{"compound": "Al2SeSBr2", "space_group": "Pm", "method": "r2SCAN+D3(BJ)", "strong optical absorption onset E_onset at 10 μm⁻¹ [eV]": 4.858, "optical reflectance for 589 nm light [%]": 13.42, "RI at 589 nm": 2.156, "extinction coefficient at 589 nm": 0.000, "RI at 193 nm": 2.415, "extinction coefficient at 193 nm": 1.673}